* gas-phase protolysis Ir(C2H4)2Cp + N2H4 → Ir(NH2NH)(C2H4)2 + CpH: r2SCAN-D4//ωB97X-D3(BJ) (remark: the same calculation in ωB97M-V missed its lab check on transition metals' reaction enthalpies) reaction enthalpy ΔH_r (298 K) 110.2 kJ/mol
* bare α-Al2O3 (0001) substrate, surface Al atom (bonded to 2 O, and to 2 F of the adsorbate; 0.9 Å above the adsorbate-free surface's top heavy atom) beside the adsorbed product of the step MoF6 → MoF5* + F*, coverage 0.73 per nm²: r2SCAN ΔSCF on r2SCAN+rVV10 geometries (remark: its lab check passed, but had no case like this; the product may have lower forms) Al 2p3/2 relative binding energy (substrate line set to zero) 0.16 eV, Al 2p3/2 core-level shift excluding final-state screening, relative to the same line of the substrate -0.44 eV, relaxation contribution to the Al 2p3/2 chemical shift with respect to the substrate peak 0.60 eV
* breakdown of P2 already adsorbed on mixed aluminum/rhodium-terminated RhAl(110) into 2 adsorbed phosphorus atoms: RPBE//rev-vdW-DF2 (remark: an adsorbate's atoms are at most weakly bonded to each other) activation energy (E_a) relative to the adsorbed reactant state 0.86 eV
* bare AlN(10-10) surface, C atom (bonded to 2 O and C, and to N of the surface) of intact adsorbed acetic acid, coverage 1.08 per nm²: HSE06 ΔSCF on r2SCAN+rVV10 geometries (remark: not checked against measurements; at best metastable, as a reacted form is lower) C 1s XPS chemical shift referenced to the C atom bonded to C and 2 O in the free AcOH molecule -2.76 eV
* Al0.75Sc0.25N with 16.7% cation-site La doping in the layered-hexagonal (h-BN-type) phase, layers held planar, clamped to the wurtzite phase's (0001) plane at 0% biaxial strain, one quasi-random Al28Sc12La8N48 cell: r2SCAN+rVV10 CN_eff(Al) 3.5, average bond distance of Al to its bonded neighbors 1.871 Å, CN_eff(La) 3.8, average bond distance of La to its bonded neighbors 2.310 Å, CN_eff(Sc) 4.0, average bond distance of Sc to its bonded neighbors 2.068 Å
* gas-phase reaction BMe2(CF3) → BMe2 + CF3: a collision-limit estimate on r2SCAN-D4//PBE0-D3(BJ) (remark: not checked against measurements) upper-bound log10 k(p→∞) at 200 °C, with k in s⁻¹ -26.0, upper-bound log10 k(p→∞) at 300 °C, with k in s⁻¹ -18.2, upper-bound log10 k(p→∞) at 400 °C, with k in s⁻¹ -12.7
* ordered Hf0.5Zr0.5O2 in Pc, O_{i}–O_{i} pair, polar orthorhombic phase, Hf and Zr in alternate (001) planes, charge +1, spin 1/2, about C1 symmetry, nucleus: O with 2 Hf at 2.04 to 2.15 Å and 1 Zr at 2.19 Å, 2.44 Å from the atom with the most spin: r2SCAN on HSE06 geometries (remark: this charge is never the stable one) C_Q(¹⁷O) 1.01 MHz, Voronoi spin population of the atom 0.074 electrons
* reaction Al(Me-amd)(CH3)* → Al(Me-amd)* + CH3* on Co(0001), Me-amd: N,N'-dimethylacetamidinate: RPBE//rev-vdW-DF2 (remark: this method puts whole depositions too far uphill) energy of reaction with all species adsorbed separately -0.52 eV
* 4H-SiC in P63mc, S on Si's site, in its lowest form at each charge: DD-r2SCAN (remark: not checked against measurements) relaxation volume in charge state +2 with the Fermi level at the valence band maximum -3.3 Å^3, relaxation volume for q = +2, E_F at the CBM -2.3 Å^3, dE_f/dε_∥ ((001) biaxial strain, tension positive, charge state +2, E_F = E_VBM) 16 meV/%, slope of defect formation energy vs. tensile strain, uniaxial stress along [100], charge +2, Fermi level at the valence band edge 6 meV/%
* hydroxylated hexagonal La2O3(0001) at a coverage of 10.0 OH per nm², reaction O-H* + O-Hf(NMe2)3* → (O)2Hf(NMe2)2* + HNMe2 (later ligand exchange; following O-H* + Hf(NMe2)4 → O-Hf(NMe2)3* + HNMe2; the grafted Hf is bonded to one O and two OH of the surface), 1.20 nm² cell: r2SCAN+rVV10 change in activation barrier due to zero-point energy -0.10 eV, ΔZPE of reaction (to separated products) 0.03 eV
* an isolated pair of neutral Ti and Cd atoms, lowest electronic state found, relative to the separate atoms: scalar-relativistic MP2 (remark: not checked against measurements) pair potential V(r) at r = 0.7 Å 574.4 eV, pair potential V(r) at r = 0.8 Å 341.7 eV, pair potential V(r) at r = 0.9 Å 213.5 eV, pair potential V(r) at r = 1 Å 138.2 eV, pair potential V(r) at r = 1.1 Å 91.31 eV, pair potential V(r) at r = 1.2 Å 61.18 eV
* beta-trisilicon tetranitride, P_{Si}–P_{Si} pair, charge +1, spin 1/2, about C1 symmetry, nucleus: N with 2 P at 1.58 to 2.08 Å and 1 Si at 1.73 Å, 2.08 Å from the atom with the most spin: HSE06 (remark: this charge is never the stable one) smallest-magnitude principal value of the ¹⁴N hyperfine tensor 122 MHz, ¹⁴N HFC principal value A_ii (second largest in magnitude) 122 MHz, ¹⁴N HFC tensor principal value of greatest magnitude 147 MHz, core-polarization correction to the ¹⁴N Fermi-contact hyperfine coupling -6.09 MHz
* the gas-phase ion-pair formation e⁻ + GeMe(NMe2) → Ge(NMe2)⁺ + CH3⁻ + e⁻: PBE0-D3(BJ)//ωB97X-D3(BJ) (remark: not checked against measurements) thermochemical threshold at 0 K 9.22 eV
* gallium zinc oxide (amorphous, 2 Ga per 1 Zn), Ga atom (neighbours O at 1.85, 1.88 and 1.89 Å; nearest metal Ga at 3.04 Å; 1.84 Å from the defect) with the most spin in its sphere at an O vacancy holding one H (charge 0; as H on metal; the missing O was bonded to 2 Ga and 1 Zn; nearest metals Ga at 1.8 Å, Ga at 2.1 Å, Zn at 2.4 Å, Ga at 3.6 Å and Ga at 3.6 Å): LAK on r2SCAN geometries (remark: a learned potential made the glass; it may ionize in a larger cell; this form is never the stable one in HSE06) l = 0 component of the spin population in the atom's PAW augmentation sphere 0.193 electrons, p component of the local spin magnetization in the PAW sphere 0.116 electrons, net spin of d character in the atom's projector augmented-wave sphere -0.001 electrons
* hydroxylated α-cristobalite SiO2(101) (single silanols, 4.9 OH/nm²), C atom (in C7H12HfNO; bonded to H, 2 C and Hf; one of 5 alike) of the adsorbed product of the step O-Hf(C5H5)(NMe2)2* + H2O → O-Hf(C5H5)(NMe2)(OH)* + HNMe2 (earlier: HfCp(NMe2)3 binds at O-H and loses NMe2 as HNMe2), coverage 0.61 per nm²: r2SCAN ΔSCF on r2SCAN+rVV10 geometries (remark: its lab check passed, but had no case like this; the product may have lower forms) C 1s BE (vs. E_vac of the adsorbate-free surface, one-point calibration to experiment) 290.28 eV
* cubic aluminium arsenide, H_{i} center, charge +1: r²SCAN (remark: such values missed their lab check) initial-state ΔBE(As 3d) vs. defect-free crystal (single atom at r = 1.5 Å from defect center) 1.20 eV, initial-state contribution to the As 3d XPS binding-energy shift from the pristine crystal, averaged over 3 atoms 3.2 Å from the defect centre 0.48 eV, initial-state contribution to the As 3d XPS binding-energy shift from the pristine crystal, averaged over 6 atoms 4.2 Å from the defect centre 0.32 eV
* H penetration into Ru(0001), 1.7 H atoms/nm², from its most stable site up to 2.15 Å deep to that 2.15 to 4.3 Å deep: rev-vdW-DF2 effective barrier for the overall process, ZPE not included 0.60 eV, ZPE correction to E_a 0.04 eV, prefactor of the rate constant at 300 °C 8.9e+12 s⁻¹
* otherwise H-terminated Si(001)-(2×1), reaction Ga(C2H5)2* → GaH(C2H5)* + C2H4(g) (β-hydride elimination; the group's β H atom goes to the Ga atom that bore the alkyl) at the two atoms of one dimer (Si-Ga(C2H5)2 and Si-H), 2.36 nm² cell: r2SCAN+rVV10 (remark: its k-points omit Γ, so the gap may be too wide) vacuum-aligned highest occupied eigenvalue of the initial slab -5.20 eV, vacuum-aligned lowest empty level of the slab before the surface reaction -3.23 eV, highest occupied level of the slab relative to the vacuum level after the reaction and removal of any gaseous product -5.30 eV, lowest unoccupied orbital energy of the slab on the vacuum scale after the step, once any gaseous product has left -3.33 eV
* gaseous MoCl3I, name: trichloroiodomolybdenum: CCSD(T)//ωB97X-D3(BJ) (remark: not checked against measurements; probably a little low, as the bonds to iodine come out too short) vertical electron affinity (VEA) 2.07 eV, anion vertical detachment energy 3.42 eV
* gaseous FeCp(SiH3)(CO)⁺, doublet, rearranged, cation of: carbonyl(cyclopentadienyl)(silyl)iron: r2SCAN-D4//ωB97X-D3(BJ) (remark: a ground state's spin is unsure) electronic energy of the quartet relative to the doublet 0.79 eV
* gas-phase dissociative ionization e⁻ + AlMe2F → AlMe2 + F⁺ + 2 e⁻: B2GP-PLYP-D3(BJ)//ωB97X-D3(BJ) (remark: not checked against measurements) thermochemical threshold at 0 K 24.26 eV
* hydroxylated monoclinic HfO2(-111), with 2.3 terminal OH and 2.3 bridging OH per nm², band of the skeletal bend at CH bonded to two C (mixed with the skeletal bend at C bonded to two C and N; the 2nd highest in wavenumber of 3 such; 2 modes per cell) at the reacting site after the step OH* + aniline → NHPh* + H2O, 1.3 nm² cell: r2SCAN+rVV10 (remark: not checked against measurements; the product may have lower forms) IR band intensity per simulation cell (electric field along the surface normal) 2.7 km/mol
* amorphous WO3, OH coverage 4.1 nm⁻² (native WOx model), reaction O-H* + Ru(EtCp)2 → O-Ru(EtCp)* + EtCpH (Ru(EtCp)2 = bis(ethylcyclopentadienyl)ruthenium) at a full inhibitor layer of butylphosphonic acid (bound by BuPO3H2 + OH* → PC4H10O3* + H2O; 1.4 per nm²), less one molecule per cell,, 1.46 nm² cell, gas at 10 Pa: transition-state theory on rev-vdW-DF2//r2SCAN+rVV10 (remark: not checked against measurements; from a constrained structure, not a true saddle; one patch of a glass that a learned potential made; the separated products may be too high; with estimated vibrations) log10 of the net turnover frequency in s⁻¹ at 150 °C, neglecting competing reactions -2.6, log10 of the net turnover frequency in s⁻¹ at 250 °C, neglecting competing reactions -1.6, log10 of the net turnover frequency in s⁻¹ at 350 °C, neglecting competing reactions -1.4
* gas-phase dissociative ionization e⁻ + Nb(O)Me → NbMe⁺ + O + 2 e⁻: B2GP-PLYP-D3(BJ)//ωB97X-D3(BJ) (remark: not checked against measurements) thermochemical threshold at 0 K 14.43 eV
* adsorbate-free Mo(110), N atom (bonded to 2 C and Si, and to Mo of the surface; one of 2 alike) of intact adsorbed SiMe2(NMe2)2, coverage 0.89 per nm²: r2SCAN ΔSCF on r2SCAN+rVV10 geometries (remark: not checked against measurements; at best metastable, as a reacted form is lower) E_B(N 1s) + Φ(adsorbate-free surface) − E_B(N 1s, N bonded to 2 C and Si in SiMe2(NMe2)2 gas) 0.89 eV, initial-state part of the N 1s shift (relative to N bonded to 2 C and Si in gaseous SiMe2(NMe2)2, after adding the adsorbate-free surface's work function) 3.26 eV, final-state (screening) part of the N 1s shift (relative to N bonded to 2 C and Si in gaseous SiMe2(NMe2)2, after adding the adsorbate-free surface's work function) -2.37 eV
* isolated neutral W–W atom pair, lowest electronic state found: scalar-relativistic r2SCAN highest occupied molecular orbital energy at a separation of 1.6 Å -4.42 eV, highest occupied molecular orbital energy at a separation of 1.8 Å -4.39 eV, highest occupied molecular orbital energy at a separation of 2 Å -4.11 eV
* gas-phase reaction Sr(OEt)2 → Sr(OH)(OEt) + C2H4: transition-state theory on ωB97M-V//PBE0-D3(BJ) (remark: not checked against measurements) log10 of the high-pressure-limit unimolecular rate constant k∞ in s⁻¹ at 200 °C -15.0, log10 of the high-pressure-limit unimolecular rate constant k∞ in s⁻¹ at 300 °C -10.1, log10 of the high-pressure-limit unimolecular rate constant k∞ in s⁻¹ at 400 °C -6.6
* ZnInGaO4 in R3m, Ge on Ga's site, with the pure elements as reservoirs: HSE06 (remark: not checked against measurements) formation energy with the Fermi level at midgap -0.01 eV, thermodynamically stable charge state at E_F = E_VBM + E_g/2 1 e, charge-state +1 formation energy (E_F at the VB maximum) -1.53 eV
* unpassivated, adsorbate-free Ge(001) surface, 2×1, reaction Sn (adatom) + Ge (top layer) → Sn (top layer) + Ge (adatom) (an adatom's exchange into the top layer), 2.56 nm² cell: rev-vdW-DF2//r2SCAN+rVV10 (remark: not checked against measurements) reaction energy ΔE 0.26 eV, ΔE_r to the product at the lowest-energy site found 0.12 eV
* bare (010) surface of NiSi (space group Pnma, b < a and b < c), surface Ni atom (bonded to 5 Si, and to Si of the adsorbate; level with the adsorbate-free surface's top heavy atom) beside reacted Si2H6 (split into H4Si2 (on Ni) and 2 × H (on Si)), coverage 0.89 per nm²: r2SCAN ΔSCF on r2SCAN+rVV10 geometries (remark: its lab check passed, but had no case like this; the thin slab distorts; the surface is metastable, as it has a lower form; other products may be lower) Ni 2p3/2 relative binding energy (substrate line set to zero) -0.41 eV, Ni 2p3/2 core-level shift excluding final-state screening, relative to the same line of the substrate -0.32 eV, relaxation contribution to the Ni 2p3/2 chemical shift with respect to the substrate peak -0.09 eV
* H-free amorphous silicon oxycarbide with 9 at.% C (Si42C10O64 model), reaction Si-C + H2 → Si-H + H-C of one molecule with one Si-C bond, at one 1.92 Å bond picked as typical, with the attacked Si bonded to 2 O and 2 C, and the leaving C to 4 Si at angles of 100°, 110° and 113° to the bond, before the molecule comes: r2SCAN+rVV10 (remark: the glass is a bond-switching model) Bader charge on the attacked Si atom 3.01 e, net atomic charge of the leaving C from Bader analysis -2.66 e
* niobium monoarsenide (NbAs) in I4_1md, free-standing 0.69 nm thick (100) film, 4 atomic layers, with 2.4 H atoms/nm² adsorbed in an ordered layer on the top face: PBEsol on rescaled r2SCAN geometries (remark: this method missed its lab check on elements' work functions) (Φ_top + Φ_bottom)/2 4.52 eV